{"compound": "TaMoSe4", "space_group": "P-6m2", "system": "neutral Se-on-Mo antisite, 24-atom cell", "method": "PBE+D3(BJ)", "DOS near EF (about ±0.4 eV) [states/eV per atom]": 0.533}